First-principles data

compound & symmetry & functional & formation energy [eV atom⁻¹] & experiment \\
\hline
Tl2RuF6 & C2/m & r2SCAN & -2.1 & - \\
MgH2 & Pa-3 & HSE06 & -0.2 & MgH2 (rutile, P42/mnm): formation enthalpy = -75 kJ/mol \\
BaCo3Al2O7 & Cm & r2SCAN+U & -2.3 & - \\
Co2CrAl & Fm-3m & PBE & -0.2 & - \\